Simulation summary

Formula; Space group; Functional; Result
Be2CdHgS4; I-4, #82; HSE06; "theoretical density 5.005 g cm⁻³; mean nearest-neighbor separation 2.228 Å; lattice parameter along the a axis 5.459 Å; lattice parameter c 10.22 Å; average nearest-neighbor distance at the 2-coordinate S site 2.123 Å"
LaReSi2; Cmcm; r2SCAN; "theoretical density 8.091 g cm⁻³; mean nearest-neighbor separation 2.606 Å; lattice parameter along the a axis 4.304 Å; length of lattice vector b 17.50 Å; lattice parameter c 4.155 Å; average nearest-neighbor distance at the 4-coordinate Re site 2.426 Å"